Task: estimate the GFN1-xTB (tight binding) result for SnSi3 (space group P-4m2).
Answer: volume 24 Å³ per atom

Q: What does PET-MAD-S 1.6 (machine-learned potential) give for CoNiSi₄ (space group C2/m, #12) (under uniaxial strain of -1.5% in the [001] direction)?
A: The volume is 13 Å³ per atom.